First-principles data

P21/c ZrO2 with 12.5% of the cations replaced by Sb, charge-balanced by O vacancies at 3.12% site concentration, stress-free, one quasi-random Zr28Sb4O62 cell
functional: r²SCAN
εr^S (static, mean): 23.4
smallest principal component of the clamped static dielectric tensor: 19.1
middle principal static relative permittivity at fixed strain: 23.7
greatest principal value of the static relative permittivity tensor at zero strain change: 27.4

polar orthorhombic (Pca21) Hf0.5Zr0.5O2 with Er on 6.25% of the cation sites and compensating vacancies on 1.56% of the O sites, (111) film at +2% biaxial strain, one quasi-random Hf15Zr15Er2O63 cell
functional: r²SCAN
remark: not checked against measurements
εr^S (static, mean): 27.2
through-thickness static dielectric constant at fixed strain: 25.5
mean optical dielectric constant: 4.79
static relative permittivity εr along the long axis a at constant strain: 21.6
low-frequency dielectric constant along [010], clamped cell: 28.6
clamped static relative permittivity along the polar axis c: 31.5

Sn-doped anatase TiO2 (6 Sn replacing Ti per 8 f.u.), one quasi-random cell, stress-free, space group C2/m, the ideal anatase cell's axes a ≤ b, single domain at 0 K and fixed strain
functional: PBEsol
remark: the same calculation in r2SCAN+rVV10 missed its lab check
average static dielectric constant: 13.8
static k-value in the a direction: 14.7
static permittivity in the b direction: 15.5
total (ionic + electronic) dielectric constant in the c direction: 11.3

aluminum–scandium co-doped tetragonal ZrO2 (P42/nmc), on 3.12% and 3.12% of cation sites respectively, with 1.56% of O sites vacant as compensation, stress-free, one quasi-random Zr30AlScO63 cell
functional: LDA
remark: the same calculation in r2SCAN+rVV10 missed its lab check
εr^S (static, mean): 36.3
smallest principal component of the clamped static dielectric tensor: 23.5
middle principal static relative permittivity at fixed strain: 40.2
greatest principal value of the static relative permittivity tensor at zero strain change: 45.1

monoclinic (P21/c) Hf0.5Zr0.5O2 with Mg on 3.12% of the cation sites and compensating vacancies on 1.56% of the O sites, clamped to the polar phase's (111) plane at -1% biaxial strain, in its own lowest orientation, one quasi-random Zr16Hf15MgO63 cell
functional: r²SCAN
remark: not checked against measurements; the monoclinic phase is strongly distorted
εr^S (static, mean): 23.3
static permittivity normal to the film at fixed strain, with its long axis at about 55° to the film's normal, its twofold axis at about 55° to the film's normal and the normal within its acute angle: 21.2
mean optical dielectric constant: 4.63
smallest principal component of the clamped static dielectric tensor: 16.2
middle principal static relative permittivity at fixed strain: 22.3
greatest principal value of the static relative permittivity tensor at zero strain change: 31.5

gadolinium–cerium co-doped tetragonal HfO2 (P42/nmc), on 6.25% and 3.12% of cation sites respectively, with 1.56% of O sites vacant as compensation, stress-free, one quasi-random Hf29Gd2CeO63 cell
functional: HSE06
remark: the same calculation in r2SCAN+rVV10 missed its lab check; the tetragonal cell is distorted, and is tetragonal only on average; the cell is held, and may deform if free; linear only in small fields
εr^S (static, mean): 37.8
smallest principal component of the clamped static dielectric tensor: 20.1
middle principal static relative permittivity at fixed strain: 38.8
greatest principal value of the static relative permittivity tensor at zero strain change: 54.3

vacancy-compensated, anion-doped Pca2₁ ZrO2 with N on 3.12% of anion sites and 1.56% of O sites empty, (001) film at -2% biaxial strain, Zr32O61N2 cell
functional: r2SCAN+rVV10
remark: not checked against measurements
εr^S (static, mean): 23.5
through-thickness static dielectric constant at fixed strain: 26.7
mean optical dielectric constant: 5.15
static relative permittivity εr along the long axis a at constant strain: 20.2
low-frequency dielectric constant along [010], clamped cell: 23.6
clamped static relative permittivity along the polar axis c: 26.7

perovskite-type SrTiO3 co-doped on the Ti sublattice with 1 Mg and 2 Ta per 4 formula units, lowest arrangement found, stress-free, space group P-1, pseudocubic axes a ≤ b ≤ c, single domain at 0 K and fixed strain
functional: r2SCAN+rVV10 with PBEsol's Born charges and ε∞
remark: this method missed its lab check; functionals disagree over twofold along one direction; its symmetry isn't settled; omits the quantum motion that keeps real SrTiO3 non-polar
average static dielectric constant: 175
static k-value in the a direction: 207
static permittivity in the b direction: 131
total (ionic + electronic) dielectric constant in the c direction: 187

cation–anion codoped Pca2₁ HfO2 (Ta on 3.12% of cation sites, N on 1.56% of anion sites), stress-free, one quasi-random Hf31TaO63N cell
functional: HSE06
εr^S (static, mean): 21.2
static relative permittivity εr along the long axis a at constant strain: 18.6
low-frequency dielectric constant along [010], clamped cell: 23.0
clamped static relative permittivity along the polar axis c: 22.2

polar orthorhombic (Pca2_1) ZrO2, Al on 6.25% of cation sites, Ga on 6.25% of cation sites, compensating O vacancies on 3.12% of O sites, stress-free, one quasi-random Zr28Al2Ga2O62 cell
functional: PBEsol
remark: the polar phase is strongly distorted
εr^S (static, mean): 29.4
static relative permittivity εr along the long axis a at constant strain: 21.7
low-frequency dielectric constant along [010], clamped cell: 30.2
clamped static relative permittivity along the polar axis c: 36.4

monoclinic (P21/c) HfO2 with Ca on 3.12% of the cation sites and compensating vacancies on 1.56% of the O sites, clamped to the polar phase's (111) plane at +2% biaxial strain, in its own lowest orientation, one quasi-random Hf31CaO63 cell
functional: r2SCAN+rVV10
remark: not checked against measurements
εr^S (static, mean): 18.1
static relative permittivity perpendicular to the film plane, strain held fixed, long axis inclined about 55° and twofold axis about 55° to the normal, the normal within the obtuse monoclinic angle: 19.2
mean optical dielectric constant: 4.65
smallest principal component of the clamped static dielectric tensor: 15.4
middle principal static relative permittivity at fixed strain: 19.2
greatest principal value of the static relative permittivity tensor at zero strain change: 19.7

monoclinic (P21/c) ZrO2 with Lu on 3.12% of the cation sites and Nb on 3.12% of the cation sites, stress-free, one quasi-random Zr30LuNbO64 cell
functional: HSE06
εr^S (static, mean): 19.6
smallest principal component of the clamped static dielectric tensor: 16.3
middle principal static relative permittivity at fixed strain: 20.3
greatest principal value of the static relative permittivity tensor at zero strain change: 22.1